When a surface Ru atom (bonded to 9 Ru, and to Cl and W of the adsorbate; 0.1 Å above the adsorbate-free surface's top heavy atom; one of 2 alike) beside reacted WCl6 (split into Cl4W (on Ru) and 2 × Cl (on Ru)) on pristine Ru(0001) (adsorbed at a surface density of 0.99 × 10¹⁴ per cm²) is calculated with RPBE ΔSCF on r2SCAN+rVV10 geometries (remark: its lab check passed, but had no case like this; other products may be lower), the Ru 3d5/2 core-level binding energy (CLBE, Fermi-level reference, aligned to one measured peak) is 279.75 eV and the Ru 3d5/2 CLS relative to the substrate component is -0.25 eV.